Calculated properties

When the (001) face of B1 magnesium sulfide (7.8 Å thick) is calculated with PW91, the valence band maximum below the vacuum level is 5.6 eV.

When magnesium cadmium oxide (MgCd5O6) [Cm] is calculated with DFT (PBE), the crystal density is 5.905 g/cm3, the nearest-neighbor distance averaged over all atoms is 2.141 Å, the a-axis length is 13.04 Å, the lattice parameter b is 3.578 Å, the c-axis lattice parameter is 8.473 Å and the conventional unit cell angle β is 103.9 °.

We ran r2SCAN+rVV10 on the Sn_{Al} defect in intermetallic PtCuAl4 [I422] (1/16 substitution) (remark: doubtful: it includes the strain energy of another functional's geometry) and found that its substitutional energy is 0.7 eV.

When the (110) face of WGeSi [I4mm] (6.9 Å thick) is calculated with DFT (PBEsol), the nearest-neighbor distance averaged over all atoms is 2.542 Å, the slab thickness between the outermost nuclei is 5.012 Å and the closest atom–atom distance is 2.485 Å.

We ran PET-OMAD-S (machine-learned potential) on the V_{Si}^{0} defect (site 3 of 6) in Si2CGe [P3m1] (36-atom supercell, referenced to the pure elements) and found that its E_form is -0.8 eV.

When the P_{As}^{0} defect in GaAl2P2As [P3m1] (supercell size: 24 atoms) is calculated with DFT (PBEsol), the average nearest-neighbor outward relaxation at the defect site is -0.057 Å and the largest host-atom relaxation distance is 0.068 Å.

When Nb3MoCN2 [I4mm] is calculated with PET-OMat-S (machine-learned potential), the min. optical phonon freq. at Γ (imag. as negative) is -101.3 cm⁻¹.

When rubidium magnesium hydride (RbMgH3) [Pm-3m] is calculated with PBE0@PBE, the calculated largest Eg near the Fermi energy is 3.984 eV and the calculated energy gap between occupied and unoccupied states is 3.984 eV.

We ran DFT (PBEsol) on the (010) face of ordered LiCl0.75Br0.25 [C2/m] (5.5 Å thick) and found that its E_surf is 0.4 J/m2.

We ran DFT (PBE) on Au substituting for Cd (site 2 of 2) in MgCd4O5 [C2/m] (1 in 12) (remark: doubtful) and found that its density of states within about 0.4 eV of the Fermi energy is 0.100 states/eV per atom.

When the (100) face of potassium platinum hydride (K2PtH4) [I4/mmm] (14.2 Å thick) is calculated with DFT-LDA (remark: doubtful: it includes the strain energy of another functional's geometry), the E_surf is 0.3 J/m2.

When the V_{W}^{0} defect (next to 6 S) in ordered WS1.5Se0.5 [P3m1] (24-atom supercell, referenced to the pure elements) is calculated with PET-OMat-S+D3(BJ) (machine-learned potential), the E_form is 6.2 eV.